Crystal, Symmetry, Case, Functional, Remark, Charge-state transition level (+1/0) referenced to the VBM [eV], Donor ionization energy (+1/0) [eV]
ordered Mg₀.₅Zn₀.₅Se, #115, "La substituting for Mg, ordered alloy", DD-RSH-CAM + a hydrogenic model with r2SCAN's band mass, less sure for a partly filled d or f shell; this method missed its lab check, 3.71, 0.04